compound & case & theory & remark & result \\
\hline
a-TiSi$_{2}$O$_{6}$ & one Ar atom, at one cell's bottleneck, in a ring of 3 Ti, 3 Si and 6 O atoms, centred 2.11 Å from the nearest atom of the undisturbed glass, closest contact Ar to O 2.64 Å & transition-state theory on r2SCAN+rVV10 & not checked against measurements; a learned potential made the glass; uncertain by an order of magnitude or more; a real film may be far more permeable & log10 P at 25 °C for that cell (dilute-gas permeability P in mol/(m·s·Pa)) -39.6; log10 P at 200 °C for that cell (dilute-gas permeability P in mol/(m·s·Pa)) -30.2; log10 P at 400 °C for that cell (dilute-gas permeability P in mol/(m·s·Pa)) -25.5; log10 P at 900 °C for that cell (dilute-gas permeability P in mol/(m·s·Pa)) -20.7 \\
amorphous In-Ga-Zn oxide (In:Ga:Zn = 1:3:6) & O atom (neighbours Zn at 1.93 Å (which has 4 O), Zn at 2.03 Å (3 O), Zn at 2.03 Å (4 O), Zn at 2.08 Å (5 O); 3.26 Å from the defect) at an O vacancy holding one H (charge -1; as H on metal; the missing O was bonded to 1 In, 1 Ga and 2 Zn; nearest metals Zn at 1.6 Å, Zn at 1.8 Å, Ga at 2.2 Å, In at 2.3 Å and Zn at 2.6 Å) & r2SCAN & not checked against measurements; a learned potential made the glass; it may ionize in a larger cell; metals trap two of the electrons, and in HSE06 such forms are almost never as stable as charge +1; without the cell's charged background, about 0.2 eV higher per unit of positive charge; with the core hole its sign may differ & initial-state ΔBE(O 1s) vs. the O mean in the defect-free film -0.43 eV; defect-induced initial-state shift in the O 1s binding energy of the same atom -0.69 eV \\
short-circuited Mo(110)/Hf$_{0.5}$Zr$_{0.5}$O$_{2}$(001)/Mo(110) capacitor with a polar Pca2_1 film & 8 cation planes thick, ordered alloy, bcc Mo strained to fit the film, single domain, polarization counted from cubic fluorite, with Ge in place of all the outermost cations at its top interface, polarized away from the top interface, planes counted from the interface that the polarization points away from & r2SCAN+rVV10 & not checked against measurements; an interface reacted; the film became distorted at an interface & mean Bader charge per cation in cation plane 1 1.55 e; mean Bader charge per cation in cation plane 2 2.68 e; mean Bader charge per cation in cation plane 3 2.67 e; mean Bader charge per cation in cation plane 4 2.67 e; mean Bader charge per cation in cation plane 5 2.67 e; mean Bader charge per cation in cation plane 6 2.67 e \\
bare Ir(111) slab & C atom (in CH3; bonded to 3 H, and to Ir of the surface) of the adsorbed product of the step OMe* → O* + CH3* (earlier: OMe is adsorbed alone), surface coverage 0.98 nm⁻² & r2SCAN ΔSCF on r2SCAN+rVV10 geometries & not checked against measurements; the product may have lower forms & core-level C 1s binding-energy shift (relative to C bonded to 3 H and O in gaseous MeOH, after adding the adsorbate-free surface's work function) -4.47 eV; initial-state part of the C 1s shift (relative to C bonded to 3 H and O in gaseous MeOH, after adding the adsorbate-free surface's work function) -0.60 eV; final-state (screening) part of the C 1s shift (relative to C bonded to 3 H and O in gaseous MeOH, after adding the adsorbate-free surface's work function) -3.87 eV \\